Computed values

| crystal | symmetry | case | method | remark | result |
|---|---|---|---|---|---|
| interstitial H in amorphous In-Zn oxide (In:Zn = 1:3) | - | 153-atom sample no. 5 | HISS | a learned potential made the glass; the activation energy is too high, to judge by measurements | long-range migration barrier from the deepest site (charge +1) 1.46 eV |
| β-Si3N4 | P63/m | O on N's site, 2c (on the threefold axis) N site, charge +1, no free-carrier scattering, 1e20 defects/cm³ | PBEsol (partly with r²SCAN force constants) + T-matrix and Boltzmann transport | the same calculation in r2SCAN missed its lab check on dopants that give free carriers; the defect's scattering is probably a little low; this method makes the pure crystal's conductivity far too high | mean phonon-defect scattering rate (2 THz) 0.032 ns⁻¹; mean phonon-defect scattering rate (3 THz) 0.40 ns⁻¹; mean phonon-defect scattering rate (4 THz) 0.39 ns⁻¹; mean phonon-defect scattering rate (6 THz) 4.8 ns⁻¹; mean phonon-defect scattering rate (8 THz) 14 ns⁻¹; mean phonon-defect scattering rate (12 THz) 26 ns⁻¹ |
| fragmentation of gaseous B(OH) into B⁻ and OH upon electron attachment | - | - | CCSD(T)//ωB97X-D3(BJ) | not checked against measurements | thermochemical threshold energy at 0 K 6.43 eV |
| gas-phase reaction PH2Me → PH + CH4 | - | - | r²SCAN-D4//PBE0-D3(BJ) | not checked against measurements | reaction enthalpy at 298 K 176.2 kJ/mol |
| a 5-layer stack of WS2 in AbA BcB CbC BaB AcA stacking | - | sites lettered from the bottom, anions in capitals | rev-vdW-DF2 | not checked against measurements | valence band maximum relative to the vacuum above -5.452 eV; conduction band minimum relative to the vacuum above -4.400 eV |
| Pca2_1 Hf0.5Zr0.5O2(001) ferroelectric capacitor with VN(110) top and bottom electrodes in short circuit | - | 8 cation planes thick, ordered alloy, rock-salt VN strained to fit the film, single domain, polarization counted from cubic fluorite | r²SCAN+rVV10 | the same calculation in HSE06 missed its lab check; the electrode is strained by up to 6.4%; an electrode reconstructed; an interface reacted | electron barrier (interface that the polarization points away from) 1.91 eV; electron barrier (interface that the polarization points toward) 1.58 eV; hole barrier (interface that the polarization points away from) 2.71 eV; hole barrier (interface that the polarization points toward) 3.04 eV |
| NiPZr4 | P4/mcc | r²SCAN geometry | r²SCAN + spin-orbit coupling + Boltzmann transport with a constant mean free path | not checked against measurements | transverse orbital magnetoresistance Δρ/ρ (averaged over three axes, with field times mean free path at 100 T nm) 5.2 %; transverse orbital magnetoresistance Δρ/ρ (averaged over three axes, with field times mean free path at 1000 T nm) 110 %; longitudinal orbital magnetoresistance Δρ/ρ (averaged over three axes, with field times mean free path at 100 T nm) 1.9 %; longitudinal orbital magnetoresistance Δρ/ρ (averaged over three axes, with field times mean free path at 1000 T nm) 26 % |
| gas-phase reaction SnCl2(NCMe) → SnCl2 + MeCN | - | NCMe: acetonitrile | ωB97M(2)//PBE0-D3(BJ) | not checked against measurements | bond dissociation enthalpy at 298 K 54.9 kJ/mol |
| AlNi | Pm-3m | vacancy-mediated Pd diffusion, substituting for Ni, as a complex with a vacant Ni site | optB86b-vdW on r²SCAN geometries | not checked against measurements | solute-vacancy binding energy (positive if they attract) 0.02 eV |
| gaseous GaMe(nPr) | - | name: methyl(propyl)gallium | ωB97M-V//ωB97X-D3(BJ) | - | root-mean-square radius of the extra electron's orbital in the relaxed anion 2.2 Å |
| intermediate in the aqueous cleavage of the Si-Si bond of Si(OH)3-SiH3 (a cluster model of silicon) by H3PO4 | - | 3 further explicit waters, etchant at 1 mol/L, associative path; at this point: adduct | ωB97M-V/SMD//B3LYP-D4 | - | Si-Si Wiberg bond order (bond to the leaving group) 0.89; intrinsic atomic orbital charge on the central Si 1.51 e; intrinsic atomic orbital charge on the leaving Si 0.29 e |
| hexafluorobutadiene adsorbed on bare monoclinic HfO2(-111) | - | adsorbed as the whole molecule, 0.76 per square nanometre | r²SCAN+rVV10 | at best metastable, as a reacted form is lower in r2SCAN+rVV10 | deformation energy of the surface 2.17 eV; deformation energy of the adsorbate 3.53 eV; interaction energy of the deformed adsorbate and surface -7.75 eV; nonlocal dispersion term of the adsorption energy -0.60 eV |